DFT results

[DFT-PBE] Cs₂LaO₈Ta₂ (P4/mmm, No. 123), +1.6% uniaxial strain along [100]: c-axis lattice parameter = 15.31 Å, density = 6.224 g/cm^3, ⟨dNN⟩ = 2.318 Å, min. Cs–1NN distance = 3.264 Å, first-shell Cs bond distance (max.) = 3.383 Å, mean transverse normal strain = -0.273 %
[DFT-PBEsol] BNi₃ (Pnma, No. 62), +2.4% uniaxial strain along [010]: density of states within about 0.4 eV of the Fermi energy = 0.877 states/eV per atom, strain energy Es = 3.417 meV/atom, uniaxial stress (+ tensile, − compressive) = 4.898 GPa